Simulation summary

r2SCAN run on BeTe2Zn, slab cut parallel to the (010) plane, film thickness ca. 8 Å, Miller–Bravais indices {11-20} in the hexagonal parent, Se substitution at the outermost Te positions finished: calculated smallest direct gap = 3.024 eV